Compound & Space group & expt. & Functional & Result \\
\hline
trigonal Li10Ca2Te3Se4 & P-3m1 & - & r2SCAN+rVV10 & crystallographic density Dx 3.44 g/cm3; signed distance to the hull of all other phases (positive above) 23 meV/atom; E_coh 3.53 eV per atom \\
GaAl4Se4S4 & F-43m & - & r2SCAN+rVV10 & crystallographic density Dx 4.08 g/cm3; E_coh 4.10 eV per atom; Fermi-level density of states 0.51 per eV per atom \\
tetragonal BaY2Pd3 & P4/mmm & - & r2SCAN & crystallographic density Dx 7.38 g/cm3; signed distance to the hull of all other phases (positive above) 41 meV/atom; E_coh 4.53 eV per atom; Fermi-level density of states 0.61 per eV per atom \\
β-Mn2GeO4 & - & density = 5.13 g/cm³ (β, modified spinel, single crystal, X-ray density) & r2SCAN+U & crystallographic density Dx 5.11 g/cm3; signed distance to the hull of all other phases (positive above) -20 meV/atom \\